1. amorphous phase of InGaZnO4 (3 K/ps quench), O atom (bonded to 3 In and 1 Ga; to 3 In without the defect; 3.46 Å from the defect) at an O vacancy (charge 0; the missing O was bonded to 1 In, 1 Ga and 2 Zn; nearest metals In at 1.5 Å, Ga at 1.8 Å, Zn at 2.2 Å, Zn at 2.7 Å and Ga at 3.5 Å): r2SCAN (remark: such values missed their lab check; a learned potential made the glass; includes a lasting rearrangement of the glass) C_Q (e²qQ/h) of ¹⁷O 1.57 MHz, quadrupole asymmetry parameter η 0.40